DFT results

titanium diboride (TiB$_{2}$) in P6/mmm, #191, Sc impurity, rich limits set by the pure elements or spontaneous vacancies, ignoring other compounds
functional: r2SCAN
remark: this method missed its lab check; may not be converged with the cell's size; this route is in doubt
activation energy for Ti-vacancy-mediated diffusion at equilibrium under Ti-rich conditions, referenced to the most stable site: 11.35 eV
equilibrium activation energy Q for diffusion via Ti vacancies in the B-rich limit, measured from its lowest-energy site: 7.99 eV

dititanium nitride (Ti$_{2}$N) in P4$_{2}$/mnm, #136, Sc impurity, rich limits set by the pure elements or spontaneous vacancies, ignoring other compounds
functional: PBEsol on r2SCAN geometries
remark: the same calculation in r2SCAN missed its lab check
activation energy for Ti-vacancy-mediated diffusion at equilibrium under Ti-rich conditions, referenced to the most stable site: 6.38 eV
equilibrium activation energy Q for diffusion via Ti vacancies in the N-rich limit, measured from its lowest-energy site: 4.17 eV